DFT results

Na$_3$AuO [#221], (001)-plane biaxial strain: +1% / HSE06 / computed band gap 1.77 eV
La2ZnNiSb2 [P-6m2] / PET-OMat-S (machine-learned potential) / formation energy -0.79 eV/atom
ordered Cd$_{0.2}$Zn$_{0.8}$S$_{0.2}$Se$_{0.8}$ [#119] / PET-OMat-S (machine-learned potential) / elastic constant C44 33.25 GPa / Poisson's ratio (Hill average) 0.304 / longitudinal speed of sound in a polycrystal 4.203 km/s / transverse speed of sound in a polycrystal 2.229 km/s / elastic Debye temperature 256.9 K
CoAlRuCu [I4/mmm] / r2SCAN+rVV10 / formation energy -0.16 eV/atom